Computed values

r²SCAN+rVV10 predicts that Tl3InCl4 [P4mm] has an energy of formation of -1.15 eV/atom.